DFT results

Sn_{i} migration in zinc-blende AlAs (path: the lowest for long-range travel, charge +2) was studied in hybrid DFT (HSE06) (remark: a rival form or path lies close; not checked against measurements), where its lowest eigenvalue of the saddle-point elastic dipole tensor relative to the orientation-averaged ground state (positive for lattice expansion) equals -8.4 eV, its ΔP2 (ΔP1 ≤ ΔP2 ≤ ΔP3), principal values of the saddle-point elastic dipole minus the orientation-averaged ground-state dipole, positive = expansive equals 0.1 eV and its largest principal value of the saddle-point elastic dipole tensor relative to the orientationally averaged ground-state dipole tensor (positive for lattice expansion) equals 8.2 eV. Within hybrid DFT (HSE06), an O vacancy near the amorphous SiO2/β-Ga2O3(-201) interface (3.0 Å into the β-Ga2O3 from interface 2, at a site bonded to 4 Ga) (remark: one site in one model; this method missed its lab check) is found to have an isotropic Ga-69 hyperfine coupling constant of the atom with the largest spin density, charge state +1 of 1195.4 MHz. Within DFT (r2SCAN), In-site Gd in GaInZnO4 (space group R3m, No. 160) (ordered model, neutral) is found to have a Gd displacement from the ideal lattice site of 0.17 Å. Within RPBE//rev-vdW-DF2, TaBr5* → TaBr4* + Br* on the Al-terminated Al3Ta(110) surface with 5.0 C2H5/nm² preadsorbed (1.4 nm² cell) (remark: the layer rearranges into a higher form than its reference, and a lower one may exist) is found to have a transition-state energy relative to the gas-phase reactant of 1.60 eV. the gas-phase protolysis TiH(CH3)Cp2 + H2 → TiH2Cp2 + CH4 was studied in transition-state theory with Eckart tunneling on r2SCAN-D4//ωB97X-D3(BJ) (remark: the same calculation in ωB97M-V missed its lab check on rates; part of the path wasn't followed, so the barrier may be higher), where its log10 rate constant (cm3 molecule-1 s-1, 100 °C, high-P limit) equals -17.2, its log10 rate constant (cm3 molecule-1 s-1, 200 °C, high-P limit) equals -16.5, its log10 rate constant (cm3 molecule-1 s-1, 300 °C, high-P limit) equals -16.0 and its log10 rate constant (cm3 molecule-1 s-1, 400 °C, high-P limit) equals -15.6. Within hybrid DFT (HSE06), C-site S paired with a C self-interstitial in 4H-SiC (4H polytype, charge +1, spin 1/2, on the hexagonal site of C, about C1 symmetry, nucleus: C with 4 Si at 1.86 to 1.89 Å, 2.91 Å from the atom with the most spin) is found to have a smallest-magnitude principal value of the ¹³C hyperfine tensor of 19.5 MHz, an A(¹³C) principal value (second largest in magnitude) of 19.8 MHz, a largest-magnitude principal component of the carbon-13 HFC tensor of 27.7 MHz and a core contribution to A_iso(¹³C) of -2.14 MHz. AlH2(Me-amd) adsorbed on Al/Cu-terminated η2-CuAl(001) (axes b < c < a) (Me-amd: N,N'-dimethylacetamidinate) was studied in rev-vdW-DF2, where its longest C-N bond length in the adsorbate equals 1.57 Å, its r(Al–C) within the adsorbate equals 2.46 Å, its d_C–C of the adsorbed species equals 1.52 Å and its longest Al-H bond length in the adsorbate equals 1.68 Å. Within ωB97M-V/SMD//B3LYP-D4, the silicon nitride cluster model SiF3-NHSiF3 in the second intermediate state of its H3PO4-facilitated Si–N hydrolysis in water (3 further explicit waters, etchant at 1 mol/L, associative path; at this point: adduct) is found to have a WBI of the Si–N bond to the leaving group of 0.58, an intrinsic atomic orbital (IAO) charge on the Si center of 1.92 e and an IAO charge on the leaving N of -1.20 e. Within harmonic transition-state theory on optB88-vdW//rev-vdW-DF2, the reaction NiH(tmeda)Cl* → Ni(tmeda)Cl* + H* on Al-terminated NiAl(100) (tmeda: tetramethylethylenediamine) (remark: the same calculation in rev-vdW-DF2 missed its lab check on barriers) is found to have a log10 of the forward rate constant in s⁻¹ at 200 °C of 8.7, a log10 of the forward rate constant in s⁻¹ at 300 °C of 9.5, a log10 of the forward rate constant in s⁻¹ at 400 °C of 10.1 and a log10(k_rev/s⁻¹) at 300 °C, per site at unit coverages of 9.6. The ligand transfer F* + BCl3 → Cl* + BFCl2, which hands Cl to a top Al atom (originally bonded to 2 O and 2 F) on fluorinated α-Al2O3(0001), with 10.2 F per nm² (1.37 nm² cell) was studied in HSE06-D3(BJ)//r2SCAN+rVV10 (remark: not checked against measurements; the starting site has a lower form), where its E_ads before reaction (negative = bound) equals -0.51 eV, its reaction energy at infinite separation of both reactants and products equals -0.46 eV, its reaction energy with products still adsorbed, relative to the separated reactants equals -0.75 eV and its ΔE_des of the gaseous product equals 0.29 eV. The reaction NH3(g) → NH2* + H* (dissociative adsorption; NH2 goes to the B atom and H to the N atom) at two bonded surface atoms (bare B and bare N) on clean GaN(10-10) surface (1.32 nm² cell) was studied in r2SCAN+rVV10 (remark: not checked against measurements; the adsorbed state is at another site), where its E_ads before reaction (negative = bound) equals -1.75 eV. Within rev-vdW-DF2, the band of the antisymmetric Si-C stretch of CH3 bonded to Si (mixed with the rock of CH3 bonded to Si; one mode per cell) at the reacting site after the step O-H* + SiMe3(NMe2) → O-SiMe3* + HNMe2 on hydroxylated cubic bixbyite In2O3(111) at a bridging OH coverage of 3.4 per nm² (1.8 nm² cell) (remark: such values missed their lab check in r2SCAN+rVV10; the product may have lower forms) is found to have a harmonic wavenumber of 668 cm^-1. iron at the Mo(110)//bcc Ta(110) coincidence interphase boundary (one solute atom per 0.63 nm², matched at 9:8 surface cells, rotated by 19.5°, Ta strained by 1.1% and 1.1%) was studied in DFT (r2SCAN) (remark: not checked against measurements; an idealized interface, with no sites tried inside the Ta; an atom of the conductor has entered the other material), where its solute binding energy at the most stable site relative to a substitutional site in bulk Mo, negative if bound equals -0.47 eV. Within DFT (PBEsol), the band of the O-H stretch of weakly hydrogen-bonded OH bonded to Si (the lower in wavenumber of 2 such; one mode per cell) at the reacting site before the step Ge-O-H* + HfCl4 → Ge-O-HfCl3* + HCl (earlier: GeCl4 binds at O-H and loses Cl as HCl, then H2O replaces the grafted group's Cl with OH, releasing HCl (three times)) on α-cristobalite SiO2(101) surface with 4.9 single silanol groups per nm² (1.6 nm² cell) is found to have a d_avg of the bonds involved in the stretching mode of 0.985 Å. Within optB88-vdW//rev-vdW-DF2, the reaction Co(Me-amd)2* → Co(Me-amd)* + Me-amd* on Co/Si-terminated CoSi2(110) (Me-amd: N,N'-dimethylacetamidinate) (remark: this method puts whole depositions too far uphill) is found to have a reaction energy E_rxn, non-interacting separate adsorbates of -2.38 eV. the surface reaction CH3OH_ads → CH3O_ads + H_ads on Ru(0001) with 5.9 × 10¹⁴ cm⁻² of preadsorbed CO (1.02 nm² cell) was studied in RPBE//rev-vdW-DF2, where its transition-state energy relative to the adsorbed reactant equals 1.09 eV, its reverse Ea relative to isolated adsorbed products equals 1.29 eV and its transition-state destabilisation relative to the clean surface, both energies referenced to the gas (positive = less stable) equals 0.31 eV. The reaction SiH4(g) + NH2* → NH(SiH3)* + H2(g) (exchange with a surface group; the two bonds swap partners) at a surface Al atom on otherwise clean AlN(10-10) surface (a neighbouring N bears H, 1.23 nm² cell) was studied in r2SCAN+rVV10 (remark: not checked against measurements; other bonds change too), where its E_rxn (separated products vs. separated reactants) equals -0.90 eV, its energy change from separated reactants to products still adsorbed on the surface equals -1.16 eV and its energy of desorption of the gaseous product equals 0.26 eV. interstitial oxygen near the interface between amorphous HfO2 and the underlying amorphous In2O3 (3.1 Å into the amorphous HfO2 from interface 1, bonded to 3 Hf at charge 0, bonded to 3 Hf at charge -2) was studied in hybrid DFT (HSE06) (remark: one site in one model; one charge is only metastable; includes a wider rearrangement of the stack; the defect moves or rebonds away from this site; not converged with the cell's size; its depth differs with its charge; this method missed its lab check; includes rebonding), where its ΔQ = (Σ mi ΔR_i²)^½ between charge states 0 and -1 equals 20.0 amu^½ Å. Within PBEsol + Landauer transport, the Σ97 (5 5 12)[1-10] symmetric tilt grain boundary in bcc Ta (remark: the same calculation in r2SCAN missed its lab check; may depend on the cell's size) is found to have a specific resistance of 0.614 fΩ m², an average reflection probability R of 52.2 % and an area-normalised Landauer conductance, G/A of 0.8503 ×10¹⁵ S/m². Within r2SCAN on r2SCAN+rVV10 geometries, a surface Zn atom (bonded to 4 O, and to F of the adsorbate; 1.2 Å below the adsorbate-free surface's top heavy atom) beside intact adsorbed BF3 on hydroxylated wurtzite ZnO(0001), with 5.6 bridging OH per nm² (coverage 0.92 per nm²) (remark: the slab has an unscreened polarization field; a bond of the surface opens) is found to have a ground-state Bader charge of Zn of 1.35 e and a final-state partial charge on Zn from Bader analysis, including the charge of the core hole of 1.93 e. Zn substituting for Si at the (131) twin boundary in C54 TiSi2 (one solute atom per 0.73 nm², with a the shortest axis and c the longest) was studied in DFT (PBEsol) (remark: not checked against measurements), where its change in Griffith work of interfacial separation per solute atom (Rice-Wang, negative if embrittling), solute kept at the site where cleavage finds it equals 0.03 eV. Within DFT (r2SCAN), an O atom (bonded to 1 In, 1 Ga and 2 Zn at 1.94 to 2.28 Å) in amorphous In-Ga-Zn-O (In:Ga:Zn = 3:1:1) (defect-free, quenched sample 7) (remark: such values missed their lab check; a learned potential made the glass) is found to have an electric quadrupole coupling constant C_Q of the O-17 nucleus of -2.48 MHz and an asymmetry ηQ of the quadrupole coupling tensor of 0.49. Within r2SCAN+rVV10, the band of the antisymmetric N-H stretch of weakly hydrogen-bonded NH2 bonded to Si (4 modes per cell) at the reacting site before the step Ru(chd)(CO)3 → Ru(chd)(CO)2* + CO (chd = 1,3-cyclohexadiene) on β-Si3N4(0001) with 6.0 NH2 and 6.0 NH per nm² (1.5 nm² cell) is found to have a d_avg of the bonds involved in the stretching mode of 1.011 Å, a Cartesian interatomic force constant along the bond of 41.8 eV/Å² and a H···N hydrogen-bond length of 2.24 Å. Within HSE06 on r2SCAN geometries, a single Sb impurity atom in amorphous BN with sp² bonding (mean over cells' lowest sites) (remark: not checked against measurements; the glass is a bond-switching model; the guest binds to a flaw of the glass in some cells; an electronic state is unsure) is found to have an acceptor ionization energy (0/−) of 2.21 eV. Within RPBE, a single Co adatom on 1.5% biaxially tensile-strained Cu(110) (remark: the same calculation in r2SCAN+rVV10 missed its lab check on metal adatoms; the adatom is metastable, as it's lower once it enters or rearranges the surface) is found to have an adsorption energy relative to the free atom (negative = bound) of -2.993 eV. SiMe3F adsorbed on bare monoclinic ZrO2(-111) (coverage 0.75 per nm², intact) was studied in r2SCAN+rVV10 (remark: at best metastable, as a reacted form is lower in r2SCAN+rVV10), where its deformation energy of the substrate equals 0.17 eV, its distortion energy of the adsorbate, E_dist,ads equals 0.09 eV, its interaction term of the adsorption energy, with adsorbate and surface in their deformed geometries equals -1.31 eV and its nonlocal dispersion contribution to the adsorption energy equals -0.41 eV. an As vacancy near the interface of pseudomorphic In0.5Ga0.5P on GaAs(001) (7.7 Å into the GaAs from interface 1, at a site bonded to 4 Ga) was studied in hybrid DFT (HSE06) (remark: one site in one model; a metastable level; this method missed its lab check; includes rebonding), where its vertical charge transition level above the GaAs VBM (charge 0 → -1) equals 1.11 eV, its E(q = -1, geometry of q = 0) − E(q = -1, relaxed geometry) equals 0.50 eV, its vertical charge transition level above the GaAs VBM (charge -1 → 0) equals 0.12 eV, its E(q = 0, geometry of q = -1) − E(q = 0, relaxed geometry) equals 0.50 eV and its ΔQ = (Σ mi ΔR_i²)^½ between charge states 0 and -1 equals 11.7 amu^½ Å. Within DFT (r2SCAN), P on the In site paired with P-site S in zinc-blende InP (charge +1, C3v symmetry, atom: the defect's P, with 3 P as neighbours) (remark: further local modes may be missing) is found to have a largest eigenvalue of the on-site force-constant matrix (all other atoms held fixed) of 9.86 eV/Å², a middle eigenvalue of the on-site force-constant matrix with all other atoms held fixed of 9.86 eV/Å² and a smallest eigenvalue of the on-site force-constant matrix with all other atoms held fixed of 7.84 eV/Å². Ru-site Ir in RuSi (space group Pm-3m, No. 221) was studied in RPBE on r2SCAN geometries (remark: not checked against measurements), where its Ir impurity formation energy, referenced to bulk Ir and bulk Ru equals 0.47 eV. A C atom (bonded to 3 H and N; C-N 1.46 Å; one of 3 alike) of intact adsorbed Al(NMe2)3 on Ir(111) with a quarter monolayer of O adsorbed at fcc hollows in a (2×2) pattern (coverage 0.98 per nm²) was studied in PBEsol ΔSCF on r2SCAN+rVV10 geometries (remark: not checked against measurements), where its core-level C 1s binding-energy shift (relative to C bonded to 3 H and N in gaseous Al(NMe2)3, after adding the adsorbate-free surface's work function) equals 0.05 eV. An H atom (neighbours Zn at 1.71 Å (which has 4 O), In at 1.90 Å (4 O); nearest O at 2.39 and 2.54 Å) at interstitial H (charge -1; as H on metal; nearest metals Zn at 1.7 Å, In at 1.9 Å, In at 2.8 Å, Zn at 2.8 Å and Zn at 2.9 Å) in amorphous indium zinc oxide with an atomic In:Zn ratio of 1:5 was studied in HSE06 on r2SCAN geometries (remark: such values missed their lab check, which had only other elements; a learned potential made the glass; usually not the lowest form at this charge), where its ²H quadrupolar coupling constant (C_Q) equals 0.059 MHz and its asymmetry ηQ of the quadrupole coupling tensor equals 0.22. A Cl atom (bonded to 3 F, and to O of the surface) of intact adsorbed ClF3 on pristine anatase TiO2(101) (coverage 0.86 per nm²) was studied in HSE06 ΔSCF on r2SCAN+rVV10 geometries (remark: not checked against measurements; at best metastable, as a reacted form is lower; less sure, as electrons probably drifted into a level that the hole pulls down), where its Cl 2p3/2 core-level shift with respect to Cl bound to 3 F atoms in gaseous ClF3 equals -2.86 eV.